DFT results

crystal, case, functional, remark, result
H_i in a-InGaZnO4 (quench rate 270 K/ps), "model 7 (168 atoms/cell), Fermi level at EC, reservoir ½H2", HSE06 (relaxed in HSE06), "a learned potential made the glass; the activation energy is too high, to judge by measurements", "E_f + Em (lowest formation energy, long-range migration barrier), q = +1 0.35 eV"
oxygen vacancy (V_O) in amorphous indium gallium zinc oxide with In:Ga:Zn = 4:2:3, "model 1 (168 atoms/cell), Fermi level at EC, reservoir ½O2", HISS, a learned potential made the glass; not checked against measurements, "E_f + Em (lowest formation energy, long-range migration barrier), q = +2 4.67 eV"
an O vacancy in amorphous Ga-Zn oxide (Ga:Zn = 5:1), "174-atom sample no. 7, Fermi level at the conduction band minimum, against ½O2", HSE, a learned potential made the glass; not checked against measurements, "E_f + Em (lowest formation energy, long-range migration barrier), q = +2 5.04 eV"
an O vacancy in amorphous In-Ga oxide (In:Ga = 1:1), "180-atom sample no. 8, Fermi level at the conduction band minimum, against ½O2", DD-PBE0, a learned potential made the glass; not checked against measurements, "E_f + Em (lowest formation energy, long-range migration barrier), q = +2 4.45 eV"
"H_i defect in amorphous In-Zn oxide, cation ratio In:Zn = 1:2", "model 4 (156 atoms/cell), Fermi level at EC, reservoir ½H2", r²SCAN, "a learned potential made the glass; the activation energy is too high, to judge by measurements", "E_f + Em (lowest formation energy, long-range migration barrier), q = +1 -0.22 eV"
O-site vacancy in 3:1 In:Ga amorphous oxide (cation atomic ratio), "model 3 (180 atoms/cell), Fermi level at EC, reservoir ½O2", DD-PBE0, a learned potential made the glass; not checked against measurements, "E_f + Em (lowest formation energy, long-range migration barrier), q = +2 3.64 eV"
H at an interstitial site in amorphous In-Ga-Zn oxide (In:Ga:Zn = 2:1:2 at. ratio), "model 4 (161 atoms/cell), Fermi level at EC, reservoir ½H2", HSE06 (relaxed in HSE06), "a learned potential made the glass; the activation energy is too high, to judge by measurements; corrected for the glass's own relaxation", "E_f + Em (lowest formation energy, long-range migration barrier), q = +1 -0.12 eV"
O-site vacancy in 2:1 Ga:Zn amorphous oxide (cation atomic ratio), "model 2 (168 atoms/cell), Fermi level at EC, reservoir ½O2", HISS, a learned potential made the glass; not checked against measurements, "E_f + Em (lowest formation energy, long-range migration barrier), q = +2 6.40 eV"
oxygen vacancy (V_O) in amorphous indium gallium zinc oxide with In:Ga:Zn = 2:1:1, "model 1 (171 atoms/cell), Fermi level at EC, reservoir ½O2", DD-PBE0, a learned potential made the glass; not checked against measurements; corrected for the glass's own relaxation, "E_f + Em (lowest formation energy, long-range migration barrier), q = +2 4.35 eV"
interstitial H in amorphous In-Ga-Zn oxide (In:Ga:Zn = 1:2:1), "mean over samples, Fermi level at the conduction band minimum, against ½H2", HSE, "a learned potential made the glass; the activation energy is too high, to judge by measurements", "E_f + Em (lowest formation energy, long-range migration barrier), q = +1 0.51 eV"
H at an interstitial site in amorphous In-Ga-Zn oxide (In:Ga:Zn = 3:1:1 at. ratio), "model 7 (168 atoms/cell), Fermi level at EC, reservoir ½H2", r²SCAN, "a learned potential made the glass; the activation energy is too high, to judge by measurements", "E_f + Em (lowest formation energy, long-range migration barrier), q = +1 -0.28 eV"
interstitial H in amorphous In-Ga-Zn oxide (In:Ga:Zn = 2:1:3), "162-atom sample no. 6, Fermi level at the conduction band minimum, against ½H2", HISS, "a learned potential made the glass; the activation energy is too high, to judge by measurements", "E_f + Em (lowest formation energy, long-range migration barrier), q = +1 0.45 eV"